{"compound": "Si(110) covered with hydrogen except at the reacting site", "system": "band of the antisymmetric Si-H stretch of SiH3 bonded to Si (one mode per cell) at the reacting site after the step Si2H6(g) → Si2H5* + H* (at two bonded surface atoms (bare Si and bare Si)), A_cell = 1.3 nm²", "method": "r2SCAN+rVV10", "remark": "not checked against measurements; this method's intensities are noisy on Si and Ge, and weak ones by twofold or more; the product may have lower forms", "infrared intensity per cell for polarization perpendicular to the surface [km/mol]": 2.1}
{"compound": "α-cristobalite SiO2(101) with 4.9 single silanols per nm²", "system": "band of the O-H stretch of weakly hydrogen-bonded OH bonded to Si (the higher in wavenumber of 2 such; 2 modes per cell) at the reacting site after the step O-H* + HfBr4 → O-HfBr3* + HBr, 1.6 nm² cell", "method": "rev-vdW-DF2", "remark": "not checked against measurements; the product may have lower forms", "infrared intensity per cell for polarization perpendicular to the surface [km/mol]": 95}
{"compound": "β-Si₃N₄(0001) covered with NH₂ (6.0 nm⁻²) and NH (6.0 nm⁻²)", "system": "band of the wag of NH2 bonded to two Si (one mode per cell) at the reacting site after the step N-MoF5* + N2H4 → N-MoF4(NHNH2)* + HF (earlier: MoF6 binds at N-H and loses F as HF; one surface proton had also moved), A_cell = 1.5 nm²", "method": "PBEsol", "remark": "not checked against measurements; the product may have lower forms", "infrared intensity per cell for polarization perpendicular to the surface [km/mol]": 11}
{"compound": "hydroxylated (0001) surface of α-Al₂O₃ at a bridging OH coverage of 15.3 nm⁻²", "system": "band of the antisymmetric Si-Cl stretch of Cl bonded to Si (mixed with the skeletal bend at Si bonded to three Cl and O; 2 modes per cell) at the reacting site after the step O-H* + SiCl4 → O-SiCl3* + HCl, A_cell = 1.4 nm²", "method": "PBEsol", "remark": "not checked against measurements; the product may have lower forms; less sure, as it couples to atoms that were held", "infrared intensity per cell for polarization perpendicular to the surface [km/mol]": 3.9}
{"compound": "hydroxylated (1̄11)-oriented monoclinic HfO₂ surface with 2.3 × 10¹⁴ terminal and 2.3 × 10¹⁴ bridging OH per cm²", "system": "band of the bend of OH bonded to two Hf (mixed with the Hf-O stretch of OH bonded to two Hf; the 4th highest in wavenumber of 5 such; one mode per cell) at the reacting site before the step O-H* + O-HfCl3* → (O)2HfCl2* + HCl (earlier: HfCl4 binds at O-H and loses Cl as HCl), A_cell = 1.3 nm²", "method": "rev-vdW-DF2", "remark": "not checked against measurements; less sure, as it couples to atoms that were held", "infrared intensity per cell for polarization perpendicular to the surface [km/mol]": 0.2}